{"compound": "CdAlSbS", "space_group": "R3m", "method": "AK13", "calculated band gap [eV]": 1.65}
{"compound": "trigonal Be3 S4 Te2 Zn3", "space_group": "#156", "method": "r²SCANh", "calculated band gap [eV]": 2.44}
{"compound": "orthorhombic Ni1 Sn4", "space_group": "#69", "method": "PBEsol+DMFT", "calculated band gap [eV]": 0.00}
{"compound": "orthorhombic B4 Nb1", "space_group": "#71", "system": "using the CrB4 cell parameters", "method": "DFT-PBEsol", "calculated band gap [eV]": 0.00}